First-principles data

Calculations on Ca_Hf in 1T-hafnium disulphide with DD-RSH-CAM (remark: this charge state isn't settled) yield a distance from the Ca atom to its nearest neighbour, S (charge 0) of 2.60 Å, a displacement of the Ca atom from the lattice site (charge 0) of 0.75 Å, a distance from the Ca atom to its nearest neighbour, S (charge -1) of 2.71 Å, a displacement of the Ca atom from the lattice site (charge -1) of 0.02 Å, a distance from the Ca atom to its nearest neighbour, S (charge -2) of 2.70 Å and a displacement of the Ca atom from the lattice site (charge -2) of 0.00 Å.